DFT results

When Li2EuTe2 (P-3m1, trigonal) is calculated with DFT-PBE, the site magnetic moment (max.) is 6.89 Bohr magnetons, the μ_0M_s is 0.58 T and the energy advantage of parallel spin alignment over the best alternative arrangement is 0.0 meV per magnetic atom. When Li2CoS2 (I212121, orthorhombic) is calculated with DFT-r2SCAN, the largest altermagnetic splitting between spin-up and spin-down bands is 0.22 eV, the mean altermagnetic band splitting is 0.042 eV and the stabilization energy of the best altermagnetic state over the best non-altermagnetic state is 12.4 meV per magnetic atom. When sodium tetrafluoroaurate (NaAuF4) (Pcca, orthorhombic) is calculated with DFT-r2SCAN, the ΔEf is -1.8 eV atom⁻¹. We ran DFT-HSE06 on Sr2OI2 (Ibam) and found that its calculated band gap Eg is 4.4 eV. When CsNaAs2O6 (C2, monoclinic) is calculated with DD-r²SCANH with spin-orbit coupling, the smallest vertical gap relative to the band gap Eg, both from DD-r2SCANH is 0.00 eV. When Ni3Se4 (Fd-3m) is calculated with r²SCAN+rVV10, the Se p character at EF is 49 %. When Hf2GeO6 (C2/c, monoclinic) is calculated with DFT-PBE, the density ρ is 8.38 g/cm3, the E_hull (compound itself excluded from the hull) is 101 meV per atom and the E_coh per atom is 6.67 eV atom⁻¹. We ran GW (G0W0 from r²SCAN) on InTeF7 (P21, monoclinic) (start: r²SCAN) and found that its calculated band gap Eg is 7.2 eV.